Crystal, Space group, Functional, Remark, Calculated energy band gap [eV]
Ir2La6Se3S, C2/m, HSE06, -, 0.0
C6H6ONBr, P21, r²SCAN+rVV10, -, 3.8
Sc-Pd-Zn compound ScPd4Zn5, P4/mmm, r2SCAN, -, 0.0
Y-Pd-Au compound YPd2Au, P4/mmm, r2SCAN, -, 0.0
rubidium lithium lanthanum telluride RbLiLa2Te4, Cmcm, r²SCAN+rVV10, -, 1.5
PSe, P21/c, HSE06, -, 2.9
GdDyO4H2, Pm, HSE06, 4f levels left out, 5.6
lanthanum scandium nickel phosphide LaScNiP2, P63mc, HSE06, -, 0.1